DFT results

1. tetragonal Li₂PdAg₂ (P4/mmm): phonons alone in r2SCAN, at 300 K electron MFP at room temperature from r²SCAN 26.1 nm
2. tetragonal LiTlS (P4/nmm): GGA-PBEsol theoretical minimum vertical gap between the valence and conduction bands 1.13 eV
3. rhombohedral CaAl₂Si₂As₂ (R3̄m), temperature: 300: Boltzmann equation in PET-MAD, on a structure that the potential relaxed and DFT didn't average lattice thermal conductivity at room temperature from the Boltzmann transport equation with a machine-learned potential 17.48 W m-1 K-1, BTE-calculated κ_latt in the direction of easiest heat flow at room temperature (ML interatomic potential) 20.19 W m-1 K-1, lattice contribution to the thermal conductivity at room temperature, minimized over direction (Boltzmann equation, ML interatomic potential) 12.07 W m-1 K-1, ratio of maximum to minimum directional lattice thermal conductivity at room temperature from the Boltzmann transport equation with a machine learning interatomic potential 1.67, average isotopically pure lattice thermal conductivity at room temperature (BTE, machine-learning potential) 17.75 W m-1 K-1, phonon ⟨Γ/ω⟩ at room temperature (MLIP, BTE) 0.60 %
4. monoclinic yttrium dititanate (P2₁): r²SCAN ε∞ 4.94, frequency of the lowest Γ-point optical mode 78 1/cm, highest Γ-point phonon frequency including LO–TO splitting 852 1/cm, average frequency of the IR-active modes 184 1/cm
5. rutile-type silicon dioxide, carriers: electrons: PBEsol, with HSE06's band energies relative contribution of acoustic phonons to the resistivity for conduction electrons, to the nearest 5 per cent 25 %, n-type density-of-states effective mass from HSE06 bands 0.44 m_0
6. tetragonal MgTiTeO₆ (P4₂nm): r2SCAN+U theoretical band-gap energy 2.46 eV
7. monoclinic Ag₂Cd₂Ga₂Te₃Se₃ (C2): Meep, on r2SCAN with the gap of HSE06 WGP extinction ratio at 248 nm 60.2 dB, WGP transmission T (λ = 248 nm) 41 %
8. trigonal CaBi₃Ge₃As₅O₂₄ (P3): HSE theoretical band-gap energy 3.61 eV
9. rhombohedral KBa₃Hf₂Nb₂O₁₂ (R3̄m): r2SCAN+rVV10 (remark: the magnetic order is undecided) magnetic moment 0.00 μB per atom
10. Zr8Re (R-3): r²SCAN theoretical band-gap energy 0.00 eV
11. Y2Zr2O7 (P-1): r²SCAN electronic part of the relative permittivity at the r²SCAN level 4.26
12. PbTi3O7 (P21/m): HSE heat of formation -2.79 eV atom⁻¹
13. tetragonal Zr₂O₃S (P4/nmm): r2SCAN with independent particles and HSE06's gap spread in the absorption edge across light polarizations 0.33 eV, ion-clamped dielectric constant within the independent-particle approximation (IPA) 6.95, theoretical maximum solar cell efficiency for a film 500 nm thick 6.3 %, absorption coefficient at 589 nm 0.00 per μm
14. SrCaCo2N2 (P-4m2): r²SCAN magnetic moment 0.00 μB per atom
15. monoclinic Ba₂BiAlTe₃Se₂ (P2₁/c): r²SCAN shear modulus G 15 GPa, elastic modulus (E) 37 GPa
16. Mg31NiO32 (R-3m): r2SCAN+U heat of formation -2.99 eV atom⁻¹